Calculations on gaseous Fe(dmp)2 (dmp: 3-dimethylaminopropyl) with ωB97M-V//PBE0-D3(BJ) (remark: a ground state's spin is unsure) yield a ground-state spin multiplicity of 5.

With ωB97M-V//ωB97X-D3(BJ), we obtain for gaseous HfBr(NMe2)2⁻ (anion of: bromobis(dimethylamido)hafnium) a ground-state spin multiplicity of 1.